{"compound": "otherwise hydrogen-terminated Si(110) surface", "system": "band of the Si-H stretch of SiH bonded to three Si (2 modes per cell) at the reacting site after the step SiH3CH3(g) → SiH2CH3* + H* (at two bonded surface atoms (bare Si and bare Si)), 1.3 nm² cell", "method": "rev-vdW-DF2", "remark": "the product may have lower forms", "harmonic freq. (intensity-weighted avg.) [cm^-1]": 2063}
{"compound": "a-SiO2 (4.1 OH/nm²)", "system": "band of the O-H stretch of hydrogen-bonded OH bonded to Si (one mode per cell) at the reacting site before the step O-H* + O-MoCl4* → (O)2MoCl3* + HCl (earlier: MoCl5 binds at O-H and loses Cl as HCl), 1.5 nm² cell", "method": "r²SCAN+rVV10", "remark": "such values missed their lab check in r2SCAN+rVV10; one small patch, and a learned potential made the glass", "harmonic frequency [cm^-1]": 3691, "harmonic vibrational frequency upon H-to-D isotopic substitution [cm^-1]": 2691}
{"compound": "β-Si3N4(0001) with 6.0 NH2 and 6.0 NH per nm²", "system": "loss peak (mostly the scissor of NH2 bonded to Si) in the infrared difference spectrum (after less before, reacting groups only, field normal to the surface, 20 cm-1 line width) of the step N-H* + Hf(OMe)4 → N-Hf(OMe)3* + MeOH, 1.5 nm² cell", "method": "r²SCAN+rVV10", "remark": "such values missed their lab check in r2SCAN+rVV10; the product may have lower forms", "harmonic frequency [cm^-1]": 1532}
{"compound": "Si0.5Ge0.5(100)-(2×1) with the single dangling bond of every dimer atom passivated by H", "system": "band of the Ge-H stretch of GeH bonded to three Si (one mode per cell) at the reacting site after the step Si-H* + MoO2Cl2 → Si-MoO2Cl* + HCl, 1.2 nm² cell", "method": "r²SCAN+rVV10", "remark": "one random arrangement of the alloy; the product may have lower forms", "harmonic frequency [cm^-1]": 2087, "anharmonic frequency (Morse estimate) [cm^-1]": 2007, "harmonic vibrational frequency upon H-to-D isotopic substitution [cm^-1]": 1486}
{"compound": "hydroxylated (111) facet of bixbyite-structured Y2O3 with 3.1 bridged OH groups/nm²", "system": "band of the bend of OH bonded to three Y (the higher in wavenumber of 2 such; 6 modes per cell), 1.9 nm² cell", "method": "r²SCAN+rVV10", "remark": "such values missed their lab check in r2SCAN+rVV10", "harmonic freq. (intensity-weighted avg.) [cm^-1]": 567, "harmonic vibrational frequency upon H-to-D isotopic substitution [cm^-1]": 422}
{"compound": "2×1-reconstructed (100) face of germanium with each row consisting of identically oriented OH–Ge–Ge–H dimers", "system": "band of the O-H stretch of OH bonded to Ge (4 modes per cell) at the reacting site before the step O-H* + SiMe3(NMe2) → O-SiMe3* + HNMe2, 1.3 nm² cell", "method": "GGA-PBEsol", "harmonic freq. (intensity-weighted avg.) [cm^-1]": 3655}
{"compound": "clean (0001) surface of ruthenium", "system": "band of the C-H stretch of CH2 bonded to C and three Ru (the higher in wavenumber of 2 such; one mode per cell) at the reacting site before the step Et* + H* → C2H6 (earlier: C2H6 dissociates at a bond to H), 1.0 nm² cell", "method": "r²SCAN+rVV10", "remark": "such values missed their lab check in r2SCAN+rVV10", "harmonic frequency [cm^-1]": 2403, "harmonic vibrational frequency upon H-to-D isotopic substitution [cm^-1]": 1765}
{"compound": "hydroxylated (111) facet of bixbyite-structured In2O3 with 3.4 bridged OH groups/nm²", "system": "band of the rock of CH3 bonded to Si (mixed with the antisymmetric Si-C stretch of CH3 bonded to Si; the 3rd highest in wavenumber of 3 such; 3 modes per cell) at the reacting site after the step O-H* + SiMe3(NMe2) → O-SiMe3* + HNMe2, 1.8 nm² cell", "method": "r²SCAN+rVV10", "remark": "such values missed their lab check in r2SCAN+rVV10; noisy force constants; the product may have lower forms", "harmonic freq. (intensity-weighted avg.) [cm^-1]": 674, "harmonic vibrational frequency upon H-to-D isotopic substitution [cm^-1]": 539}
{"compound": "4H-SiC", "space_group": "P63mc", "system": "P on Si's site next to interstitial N, 4H polytype, charge 0, Cs symmetry, local vibrational mode: the 2nd highest of 3", "method": "r2SCAN meta-GGA", "remark": "may lie within the host's longitudinal optical band", "harmonic vibrational frequency [cm^-1]": 1002, "harmonic LVM frequency (defect nitrogen as ¹⁵N instead of ¹⁴N) [cm^-1]": 993, "ω_harm (one ¹²C → ¹³C, 1.42 Å from defect N) [cm^-1]": 987}
{"compound": "gaseous WCl2Br⁻", "system": "quintet, anion of: bromodichlorotungsten", "method": "ωB97X-D3(BJ)", "ω_harm (mode 1 of 6, numbered by increasing wavenumber) [cm^-1]": 51, "ω_harm (mode 2 of 6, numbered by increasing wavenumber) [cm^-1]": 71, "ω_harm (mode 3 of 6, numbered by increasing wavenumber) [cm^-1]": 97, "ω_harm (mode 4 of 6, numbered by increasing wavenumber) [cm^-1]": 224, "ω_harm (mode 5 of 6, numbered by increasing wavenumber) [cm^-1]": 319, "ω_harm (mode 6 of 6, numbered by increasing wavenumber) [cm^-1]": 329}
{"compound": "wurtzite GaN", "space_group": "P63mc", "system": "B on Ga's site next to Zn on Ga's site, charge -1, C1 symmetry, local vibrational mode: the 8th highest of 8, in a phonon gap", "method": "r2SCAN meta-GGA", "remark": "its lab check passed, but had no case like this", "harmonic vibrational frequency [cm^-1]": 431, "harmonic wavenumber ν̃ after ¹¹B → ¹⁰B isotope substitution of the defect boron atom [cm^-1]": 435, "ν̃_harm (¹⁴N → ¹⁵N at an N 1.60 Å from the defect B) [cm^-1]": 425}
{"compound": "hydroxylated monoclinic HfO2(-111), with 2.3 terminal OH and 2.3 bridging OH per nm²", "system": "band of the O-H stretch of hydrogen-bonded OH bonded to two Hf (the higher in wavenumber of 2 such; one mode per cell) at the reacting site before the step (O)2HfCl2* + H2O → (O)2HfCl(OH)* + HCl (earlier: HfCl4 binds at O-H and loses Cl as HCl, then the grafted group loses Cl as HCl to another O-H), 1.3 nm² cell", "method": "rev-vdW-DF2", "remark": "such values missed their lab check in r2SCAN+rVV10", "harmonic frequency [cm^-1]": 3296}
{"compound": "Cu2O", "space_group": "Pn-3m", "system": "hydrogen at an interstitial site paired with sodium incorporated on the copper sublattice, charge 0, C1 but nearly Cs symmetry, local vibrational mode: the 3rd highest of 3", "method": "PBEsol at r²SCAN's lattice", "harmonic vibrational frequency [cm^-1]": 768}
{"compound": "2H-WSe2", "system": "tantalum incorporated on the tungsten sublattice paired with nitrogen incorporated on the selenium sublattice, 2H polytype, at the measured lattice, charge -1, Cs symmetry, local vibrational mode: the 4th highest of 4, mostly of atoms other than the defect's N, in a phonon gap", "method": "r2SCAN meta-GGA", "remark": "its lab check passed, but had no case like this", "harmonic vibrational frequency [cm^-1]": 162}
{"compound": "hydroxylated α-Al2O3(0001) with a bridging OH density of 15.3 nm⁻²", "system": "band of the Al-O stretch of OH bonded to two Al (mixed with the bend of OH bonded to two Al; motion of the slab's own bonds; 5 modes per cell) at the reacting site before the step O-H* + O-HfCl3* → (O)2HfCl2* + HCl (earlier: HfCl4 binds at O-H and loses Cl as HCl), 1.4 nm² cell", "method": "r²SCAN+rVV10", "remark": "such values missed their lab check in r2SCAN+rVV10; less sure, as it couples to atoms that were held", "harmonic freq. (intensity-weighted avg.) [cm^-1]": 697, "harmonic vibrational frequency upon H-to-D isotopic substitution [cm^-1]": 683}
{"compound": "InGaZnO4", "space_group": "P2/m", "system": "Al on Ga's site, Ga and Zn ordered in rows, charge 0, Cs symmetry, local vibrational mode: the only one, mainly a stretch of O-Al", "method": "PBEsol at r²SCAN's lattice", "remark": "its lab check passed, but had no case like this; may lie within the host's longitudinal optical band", "harmonic vibrational frequency [cm^-1]": 687}
{"compound": "gaseous BHBr", "system": "name: bromohydridoboron", "method": "ωB97X-D3(BJ)", "ω_harm (mode 1 of 3, numbered by increasing wavenumber) [cm^-1]": 734, "ω_harm (mode 2 of 3, numbered by increasing wavenumber) [cm^-1]": 847, "ω_harm (mode 3 of 3, numbered by increasing wavenumber) [cm^-1]": 2660}
{"compound": "clean AlN(10-10)", "system": "gain peak (mostly the free N-H stretch of weakly hydrogen-bonded NH2 bonded to Al and N) in the infrared difference spectrum (after less before, reacting groups only, field normal to the surface, 20 cm-1 line width) of the step N2H4(g) → N2H3* + H* (at two bonded surface atoms (bare Al and bare N)), 1.2 nm² cell", "method": "r²SCAN+rVV10", "remark": "the product may have lower forms", "harmonic frequency [cm^-1]": 3436}
{"compound": "gaseous As(SH)⁺", "system": "doublet, cation of: (sulfanyl)arsenic", "method": "ωB97X-D3(BJ)", "ω_harm (mode 1 of 3, numbered by increasing wavenumber) [cm^-1]": 533, "ω_harm (mode 2 of 3, numbered by increasing wavenumber) [cm^-1]": 756, "ω_harm (mode 3 of 3, numbered by increasing wavenumber) [cm^-1]": 2646}
{"compound": "gaseous SbClBr", "system": "name: bromochloroantimony", "method": "ωB97X-D3(BJ)", "ω_harm (mode 1 of 3, numbered by increasing wavenumber) [cm^-1]": 110, "ω_harm (mode 2 of 3, numbered by increasing wavenumber) [cm^-1]": 275, "ω_harm (mode 3 of 3, numbered by increasing wavenumber) [cm^-1]": 385}
{"compound": "gaseous MnOBr⁺", "system": "sextet, rearranged, cation of: bromooxomanganese", "method": "ωB97X-D3(BJ)", "ω_harm (mode 1 of 3, numbered by increasing wavenumber) [cm^-1]": 171, "ω_harm (mode 2 of 3, numbered by increasing wavenumber) [cm^-1]": 624, "ω_harm (mode 3 of 3, numbered by increasing wavenumber) [cm^-1]": 651}
{"compound": "gaseous GaI2⁺", "system": "singlet, cation of: gallium diiodide", "method": "ωB97X-D3(BJ)", "ω_harm (mode 1 of 4, numbered by increasing wavenumber) [cm^-1]": 72, "ω_harm (mode 2 of 4, numbered by increasing wavenumber) [cm^-1]": 76, "ω_harm (mode 3 of 4, numbered by increasing wavenumber) [cm^-1]": 190, "ω_harm (mode 4 of 4, numbered by increasing wavenumber) [cm^-1]": 413}
{"compound": "gaseous O3⁻", "system": "doublet, anion of: ozone", "method": "ωB97X-D3(BJ)", "ω_harm (mode 1 of 3, numbered by increasing wavenumber) [cm^-1]": 634, "ω_harm (mode 2 of 3, numbered by increasing wavenumber) [cm^-1]": 961, "ω_harm (mode 3 of 3, numbered by increasing wavenumber) [cm^-1]": 1134}
{"compound": "gaseous WO2S", "system": "name: dioxosulfidotungsten", "method": "ωB97X-D3(BJ)", "ω_harm (mode 1 of 6, numbered by increasing wavenumber) [cm^-1]": 220, "ω_harm (mode 2 of 6, numbered by increasing wavenumber) [cm^-1]": 251, "ω_harm (mode 3 of 6, numbered by increasing wavenumber) [cm^-1]": 339, "ω_harm (mode 4 of 6, numbered by increasing wavenumber) [cm^-1]": 562, "ω_harm (mode 5 of 6, numbered by increasing wavenumber) [cm^-1]": 995, "ω_harm (mode 6 of 6, numbered by increasing wavenumber) [cm^-1]": 1053}